First-principles data

According to r²SCAN, Hf2Pt9Cu in P4/mmm has a compression modulus of 244 GPa.
At the r2SCAN+U+rVV10 level, NaScVBr6 in P-31c shows a valence band edge splitting ΔEv between spin channels of 1.45 eV and an onset of opposite-spin states above the bottom of the conduction band of 0.02 eV.